First-principles data

Task: estimate the DFT-LDA result for Zn2SiO4-V [Imma] ((001) biaxial strain, ε∥ = +3%, ε⊥ = 0).
Answer: calculated VBM–CBM gap 2.20 eV
Experimentally, unstrained Zn2SiO4 (willemite, R-3) has a band gap of 5.4 eV.

Q: What does HSE06 hybrid DFT give for Ga3NAs2 [I-4m2] (under biaxial strain of +0.8% in the (001) plane)?
A: The calculated VBM–CBM gap is 0.33 eV.

Q: What does rVV10 give for Pt4NiCu3 [P4/mmm] (uniaxial strain ε = +3% along [100])?
A: The calculated VBM–CBM gap is 0.00 eV.

Q: What does WC give for Pd5Ag4 [I4/mmm]?
A: The calculated VBM–CBM gap is 0.00 eV.

Q: What does HSE06 hybrid DFT give for Mo4PtNi [Pm] (fixed Ru4PtNi cell)?
A: The calculated VBM–CBM gap is 0.00 eV.

Task: estimate the HSE06 hybrid DFT result for wolframite-type MgWO4 [P2/c].
Answer: calculated VBM–CBM gap 4.88 eV
In the lab, it shows a band gap of 4.06 eV (wolframite, direct, optical absorption).

Task: estimate the HSE06 hybrid DFT result for AgSnCl3 [P1].
Answer: calculated VBM–CBM gap 3.86 eV

Task: estimate the HSE06 hybrid DFT result for AgSc4AlSe8 [P-42m] (uniaxial strain ε = +1.2% along [100]).
Answer: calculated VBM–CBM gap 2.60 eV

Q: What does MVS give for Mg3Pd4Cd2 [P-3m1]?
A: The calculated VBM–CBM gap is 0.00 eV.

Q: What does HSE06 hybrid DFT give for RhCo4Ga5 [P4/mmm] (-0.5% uniaxial strain along [001])?
A: The calculated VBM–CBM gap is 0.00 eV.

Task: estimate the HSE06 hybrid DFT result for double perovskite Sr2AlTaO6 [Fm-3m] (uniaxial strain ε = -2% along [110]).
Answer: calculated VBM–CBM gap 4.68 eV

Task: estimate the GGA-PBEsol result for ordered Mg0.5Zn0.5Te0.125S0.125Se0.75 [Cm].
Answer: calculated VBM–CBM gap 1.25 eV

Task: estimate the r2SCAN+D3(BJ) result for YRu2Cd3 [P6/mmm].
Answer: calculated VBM–CBM gap 0.00 eV

Q: What does HSE06 hybrid DFT give for HfVCoSi2 [I-4m2] (fixed HfZrCoSi2 cell)?
A: The calculated VBM–CBM gap is 0.00 eV.

Q: What does HISS give for Mn4FePtPd4 [P4mm] (remark: not the ground state)?
A: The calculated VBM–CBM gap is 0.00 eV.

Q: What does r2SCAN+D3(BJ) give for Hf2ZrSn2Te10 [P-3m1]?
A: The calculated VBM–CBM gap is 0.00 eV.

Task: estimate the r2SCAN+D3(BJ) result for SbGaSeTe2 [R3m] (at 4 GPa).
Answer: calculated VBM–CBM gap 0.00 eV

Q: What does BLYP give for La4PdAg3 [Pmm2] (under biaxial strain of +0.75% in the (001) plane)?
A: The calculated VBM–CBM gap is 0.00 eV.

Task: estimate the r2SCAN0 result for C22H14N2 [P21/c].
Answer: calculated VBM–CBM gap 3.68 eV

Task: estimate the HSE12 result for PuGe [Pnma] (under biaxial strain of +1% in the (100) plane).
Answer: calculated VBM–CBM gap 0.00 eV

Q: What does HSE03 give for CoRu2 [Cmcm]?
A: The calculated VBM–CBM gap is 0.00 eV.

Task: estimate the HSE06 hybrid DFT result for Sr2SnH8 [C2/m] ((001) biaxial strain, ε∥ = +2%, ε⊥ = 0).
Answer: calculated VBM–CBM gap 3.06 eV

Task: estimate the HSE06 hybrid DFT result for Mg4PdCu2 [R-3m].
Answer: calculated VBM–CBM gap 0.00 eV

Q: What does HSE12s give for BaCu2Se4 [I41/a]?
A: The calculated VBM–CBM gap is 0.00 eV.

Q: What does HSE06 hybrid DFT give for Ba4Zn2Al [R-3m]?
A: The calculated VBM–CBM gap is 0.00 eV.

Task: estimate the HSE06+D3(BJ) result for ordered InSe0.5S0.5 [P21/m].
Answer: calculated VBM–CBM gap 1.40 eV

Task: estimate the HSE06+D3(BJ) result for C4H7I2NS2 [Cc] (at a pressure of 5 GPa).
Answer: calculated VBM–CBM gap 3.29 eV

Task: estimate the HSE06 hybrid DFT result for NaFeAlH6 [P312].
Answer: calculated VBM–CBM gap 3.53 eV

Q: What does r2SCAN meta-GGA give for epsilon-TiO (under biaxial strain of +0.75% in the (0001) plane)?
A: The calculated VBM–CBM gap is 0.00 eV.

Q: What does r2SCAN meta-GGA give for V3Se4 [P-1] ([100] axis strained by +2.25%, remaining dimensions unchanged)?
A: The calculated VBM–CBM gap is 0.00 eV.

Q: What does HSE06 hybrid DFT give for Rb5CuAs2 [R-3m]?
A: The calculated VBM–CBM gap is 1.10 eV.

Q: What does GGA-PBEsol give for KNaPuCl6 [Cm] (under biaxial strain of +1% in the (001) plane)?
A: The calculated VBM–CBM gap is 0.39 eV.